We ran r2SCAN+rVV10 on C14H24CoN2O15P4 (C2/c) and found that its formation energy is -0.8 eV/atom.